Calculated properties

* clean W(110), reaction [C6H5N]H* + Ta(NtBu)(NMe2)3 → [C6H5N]Ta(NtBu)(NMe2)2* + HNMe2 (Ta(NtBu)(NMe2)3 = (tert-butylimido)tris(dimethylamido)tantalum) at a full inhibitor layer of aniline (bound by aniline → C6H6N* + ½ H2; 2.7 per nm²), 1.48 nm² cell, gas at 10 Pa: transition-state theory on rev-vdW-DF2//r2SCAN+rVV10 (remark: not checked against measurements; with estimated vibrations) log10 of the rate constant of the reaction from the adsorbed state in s⁻¹ (250 °C) -3.0
* a-HfO2 with an OH site density of 6.7 sites/nm², reaction MoCl5 → MoCl4* + Cl* at a full inhibitor layer of trimethoxy(propyl)silane (bound by Si(nPr)(OMe)3 + H* → SiC5H13O2* + CH4O; 2.5 per nm²), 1.19 nm² cell, gas at 10 Pa: transition-state theory on HSE06-D3(BJ)//r2SCAN+rVV10 (remark: not checked against measurements; from a constrained structure, not a true saddle; its electronic state is in doubt; one patch of a glass that a learned potential made; with estimated vibrations) Arrhenius activation energy of the reaction from the adsorbed state (400 °C) 0.98 eV, log10 of the rate constant of the reaction from the adsorbed state in s⁻¹ (400 °C) 3.4
* a-Al2O3 with an OH site density of 7.2 sites/nm², reaction O-[C5H10F3Si]* + MoO2Cl2 → O-MoOCl2(O[C5H10F3Si])* at a full inhibitor layer of (dimethylamino)dimethyl(3,3,3-trifluoropropyl)silane (bound by SiMe2(C2H4CF3)(NMe2) + H* → SiC5H10F3* + C2H7N; 1.8 per nm²), 1.11 nm² cell: ωB97M-V//r2SCAN+rVV10 (remark: not checked against measurements; one patch of a glass that a learned potential made; the slab has a lower form) transition-state energy (relative to the separated reactants) 0.56 eV, activation barrier (from the adsorbed state) 0.99 eV, reaction energy (from the separated reactants to the adsorbed products) -0.72 eV
* bare TiN(100) slab, reaction Ru(cymene)(chd) → Ru(cymene)* + chd* (Ru(cymene)(chd) = (1,3-cyclohexadiene)(p-cymene)ruthenium) at a full inhibitor layer of acetic acid (bound by AcOH → C2H3O2* + ½ H2; 5.6 per nm²), 1.78 nm² cell, gas at 10 Pa: transition-state theory on optB88-vdW//r2SCAN+rVV10 (remark: not checked against measurements; a surface atom is drawn up, over an unknown barrier; from a constrained structure, not a true saddle; its electronic state is in doubt; the inhibitors move aside, over an unknown barrier; with estimated vibrations) log10 of the rate constant of the reaction from the adsorbed state in s⁻¹ (250 °C) -50.0
* clean Co(0001), MoCl5 adsorbed on a full inhibitor layer of butanethiol (bound by BuSH → C4H9S* + ½ H2; 6.1 per nm²), 1.47 nm² cell, gas at 10 Pa: transition-state theory on rev-vdW-DF2//r2SCAN+rVV10 (remark: not checked against measurements; the adsorbed precursor is ionized, so this holds only at about one per cell; with estimated vibrations) log10 of the equilibrium fractional coverage by the intact molecule, ignoring reactions (400 °C) -6.3
* (0001)-oriented Ru with a (2×2) superstructure of hcp-bound O (one O per four surface Ru atoms), reaction HfCp(NMe2)3 → C11H22HfN3* + H* (by C-H scission, on the surface's metal atoms; HfCp(NMe2)3 = (cyclopentadienyl)tris(dimethylamido)hafnium), 1.01 nm² cell, gas at 10 Pa: transition-state theory on r2SCAN+rVV10 (remark: this method missed its lab check on sticking probabilities; crowded by its periodic images; with estimated vibrations) log10 of the reverse rate constant in s⁻¹ (250 °C) 10.5, log10 of the reaction probability per collision (250 °C) 0.0
* bare Mo(110), H2 adsorbed on a full inhibitor layer of pyridine (bound by pyridine → C5H4N* + ½ H2; 4.6 per nm²), 1.54 nm² cell: r2SCAN+rVV10 (remark: this method missed its lab check on layers' densities and losses) molecular adsorption energy (negative if bound) -0.06 eV
* amorphous MoO3 with 4.1 OH/nm² (model of the native oxide on Mo), reaction O-H* + MoO2Cl2 → O-MoO2Cl* + HCl at a full inhibitor layer of ethanol (bound by EtOH + OH* → C2H5O* + H2O; 3.4 per nm²), 1.46 nm² cell: rev-vdW-DF2//r2SCAN+rVV10 (remark: not checked against measurements; one patch of a glass that a learned potential made) reaction energy (from the separated reactants to the adsorbed products) 0.14 eV